Computed values

When La incorporated on the vanadium sublattice in hexagonal VB2 (1 in 8) is calculated with LDA (remark: doubtful: it includes the strain energy of another functional's geometry), the substitution energy is 6.90 eV.
When Ta incorporated on the Sn sublattice (site 2 of 2) in rhombohedral SnS2 (space group R-3m) (1 in 12) is calculated with LDA (remark: doubtful: it includes the strain energy of another functional's geometry), the substitution energy is -1.40 eV.
When Pt incorporated on the Ni sublattice (12-fold site) in tetragonal Ni4GeSi (space group P4mm) (1 in 16) is calculated with HSE, the substitution energy is 0.10 eV.
We ran GGA-PBEsol on F incorporated on the O sublattice (site 5 of 7) in orthorhombic Ba2Ti13O22 (space group Cmce) (1 in 44) and found that its substitution energy is 0.74 eV.